First-principles data

Q: What does optB88-vdW//rev-vdW-DF2 give for RuCp2 adsorbed on Ru(10-15) precovered with 1.8 (Cp) per nm² (1.69 nm² cell) (remark: the same calculation in rev-vdW-DF2 missed its lab check on clean surfaces; an adsorbate's ring lies on the surface, and has nearly left its metal; an adsorbed state may be short-lived; it binds differently on the clean surface)?
A: The ΔΔE_ads vs. clean surface (positive = weaker binding) is 0.82 eV.

Q: What does optB88-vdW//rev-vdW-DF2 give for NH2 adsorbed on (211)-oriented rhodium after prior adsorption of 1.7 C₅H₅ groups per nm² (1.78 nm² cell) (remark: the same calculation in rev-vdW-DF2 missed its lab check on clean surfaces; the search may have missed a lower arrangement of the layer; the clean surface's cell may differ in width)?
A: The ΔΔE_ads vs. clean surface (positive = weaker binding) is 0.08 eV.

Task: estimate the optB88-vdW//rev-vdW-DF2 result for N2 adsorbed on Mo(110) precovered with 1.1 PhMe per nm² (1.75 nm² cell) (remark: the same calculation in rev-vdW-DF2 missed its lab check on clean surfaces; the clean surface's cell may differ in width).
Answer: ΔΔE_ads vs. clean surface (positive = weaker binding) -0.01 eV

Task: estimate the r2SCAN+rVV10//rev-vdW-DF2 result for CH3O(ads) on Ir(111) (1.9 CH3C5H4/nm² preadsorbed) (1.61 nm² cell) (remark: the same calculation in rev-vdW-DF2 missed its lab check on clean surfaces; the clean surface's cell may differ in width).
Answer: ΔΔE_ads vs. clean surface (positive = weaker binding) 0.03 eV